First-principles data

Formula & Symmetry & System & Method & Remark & Result \\
\hline
Sb3S3O2 & I4/mmm & biaxial ε∥ = -1.5%, (001) plane & SevenNet-0+D3(BJ) (machine-learned potential) & - & strain energy per atom 4.326 meV per atom; mean in-plane normal stress in the tension-positive convention -2.457 GPa \\
gamma-Ti3O5 & - & shear strain of +4.5% between the [010] and [100] directions & DFT-PBEsol & - & strain energy per atom 4.905 meV per atom; shear stress 3.131 GPa \\
Zr6CN4O & C2 & biaxial ε∥ = -3%, (001) plane & PET-OMat-S (machine-learned potential) & - & strain energy per atom 28.07 meV per atom; mean in-plane normal stress in the tension-positive convention -12.71 GPa \\
TiSOCl6 & P-1 & biaxial ε∥ = -3%, (001) plane & r2SCAN+D3(BJ) & - & strain energy per atom 3.226 meV per atom; mean in-plane normal stress in the tension-positive convention -0.635 GPa \\
ordered Ga0.625Al0.375P & Amm2 & uniaxial ε_[001] = -3%, ε⊥ = 0 & GFN1-xTB (tight binding) & - & strain energy per atom 6.480 meV per atom; uniaxial stress (tension positive) -3.126 GPa \\
B5P2Bi2Sb & R3m & biaxial ε∥ = -1.2%, (11-20) plane & DFT-r2SCAN & - & strain energy per atom 4.130 meV per atom; mean in-plane normal stress in the tension-positive convention -3.433 GPa \\
Co5CuTi6 & Cmmm & biaxial ε∥ = +2%, (100) plane & MACE-MPA-0 (machine-learned potential) & - & strain energy per atom 6.036 meV per atom; mean in-plane normal stress in the tension-positive convention 3.474 GPa \\
Sb4S3Se2Te & P3m1 & uniaxial ε_[1-100] = +1.5%, ε⊥ = 0 & r2SCAN+D3(BJ) & - & strain energy per atom 1.475 meV per atom; uniaxial stress (tension positive) 1.199 GPa \\
hexagonal CrSi2 & - & +1% [0001] uniaxial strain & DFT-r2SCAN & - & strain energy per atom 1.423 meV per atom; uniaxial stress (tension positive) 3.910 GPa \\
Pd6AuCu & P4/mmm & uniaxial ε_[001] = +2.4%, ε⊥ = 0 & EAM (force field) & - & strain energy per atom 5.362 meV per atom; uniaxial stress (tension positive) 4.733 GPa \\
MgAl2O4 spinel & Fd-3m & -1.5% uniaxial strain along [111] & MACE-MPA-0 (machine-learned potential) & - & strain energy per atom 2.317 meV per atom; uniaxial stress (tension positive) -5.100 GPa \\
TiMnO3 & R3c & -1.6% biaxial strain in the (0001) plane & MACE-MPA-0 (machine-learned potential) & - & strain energy per atom 6.073 meV per atom; mean in-plane normal stress in the tension-positive convention -5.351 GPa \\
BaEuCu2Se2F2 & P4mm & biaxial ε∥ = +2%, (001) plane & PET-OMat-S (machine-learned potential) & - & strain energy per atom 3.989 meV per atom; mean in-plane normal stress in the tension-positive convention 1.590 GPa \\
Hf2Zr2S7Se & P3m1 & uniaxial ε_[0001] = +2%, ε⊥ = 0 & MACE-MPA-0+D3(BJ) (machine-learned potential) & - & strain energy per atom 1.133 meV per atom; uniaxial stress (tension positive) 0.751 GPa \\
Ba4Mg4AsP3O2 & Amm2 & biaxial ε∥ = -1.5%, (010) plane & DFT-r2SCAN & - & strain energy per atom 4.486 meV per atom; mean in-plane normal stress in the tension-positive convention -2.056 GPa \\
zircon-type ScVO4 & I41/amd & biaxial ε∥ = -3%, (110) plane & DFT-PBEsol & - & strain energy per atom 15.21 meV per atom; mean in-plane normal stress in the tension-positive convention -7.020 GPa \\
RbCo3O6 & C2/m & +2% biaxial strain in the (010) plane, other dimensions held & SevenNet-l3i5 (machine-learned potential) & - & strain energy per atom 3.944 meV per atom; mean in-plane normal stress in the tension-positive convention 2.223 GPa \\
AlInB8P6Sb4 & Pm & +1% [010] uniaxial strain & PET-OMat-S (machine-learned potential) & - & strain energy per atom 0.808 meV per atom; uniaxial stress (tension positive) 1.630 GPa \\
SrPbMo2O8 & I-4 & -1.6% uniaxial strain along [001] & OFR2 & - & strain energy per atom 0.966 meV per atom; uniaxial stress (tension positive) -1.216 GPa \\
MnNi5 & P-62m & -2.25% biaxial strain in the (0001) plane, other dimensions held & HSE12s & doubtful & strain energy per atom 37.68 meV per atom; mean in-plane normal stress in the tension-positive convention -3.281 GPa \\
In5Ga3Te4Se4 & P3m1 & -1.5% biaxial strain in the (0001) plane & MACE-MPA-0+D3(BJ) (machine-learned potential) & - & strain energy per atom 3.007 meV per atom; mean in-plane normal stress in the tension-positive convention -1.073 GPa \\
WSe3O12 & C2 & uniaxial ε_[001] = +2%, ε⊥ = 0 & PET-MAD-S 1.6 (machine-learned potential) & - & strain energy per atom 3.578 meV per atom; uniaxial stress (tension positive) 5.810 GPa \\
MnFeCoNi & R3m & +4.5% biaxial strain in the (0001) plane, other dimensions held & MEAM (force field) & - & strain energy per atom 51.54 meV per atom; mean in-plane normal stress in the tension-positive convention 14.12 GPa \\
W & Pm-3n & +2% uniaxial strain along [111], other dimensions held & EAM (force field) & - & strain energy per atom 6.003 meV per atom; uniaxial stress (tension positive) 6.423 GPa \\
SrCaMg4O6 & C2/m & biaxial ε∥ = +0.5%, (001) plane & PET-MAD-S 1.6 (machine-learned potential) & - & strain energy per atom 0.513 meV per atom; mean in-plane normal stress in the tension-positive convention 1.392 GPa \\
TiCuB & P-3m1 & -1.5% biaxial strain in the (0001) plane & DFT-r2SCAN & - & strain energy per atom 5.492 meV per atom; mean in-plane normal stress in the tension-positive convention -4.874 GPa \\
SrGaSiH & P3m1 & +2.4% (10-10) biaxial strain, out-of-plane dimension fixed & PBEsol+D3 & - & strain energy per atom 8.032 meV per atom; mean in-plane normal stress in the tension-positive convention 2.823 GPa \\
ZrTe5 & Cmcm & +1.5% [001] uniaxial strain & r2SCAN+D3(BJ) & - & strain energy per atom 1.417 meV per atom; uniaxial stress (tension positive) 0.863 GPa \\
CuAg3V4O12 & Immm & +3% biaxial strain in the (001) plane & CHGNet 0.3.0 (machine-learned potential) & - & strain energy per atom 16.39 meV per atom; mean in-plane normal stress in the tension-positive convention 8.191 GPa \\
Ge6SnTe8 & R-3 & shear strain of +0.75% between the [11-20] and [0001] directions & r2SCAN+rVV10 & - & strain energy per atom 0.041 meV per atom; shear stress 0.063 GPa \\
γ′-Pt3Al & - & biaxial ε∥ = +1%, (111) plane & PET-MAD-S 1.6 (machine-learned potential) & - & strain energy per atom 3.506 meV per atom; mean in-plane normal stress in the tension-positive convention 3.675 GPa \\
Ta7Mo & P4/mmm & +1% biaxial strain in the (001) plane & DFT-PBEsol & doubtful & strain energy per atom 2.664 meV per atom \\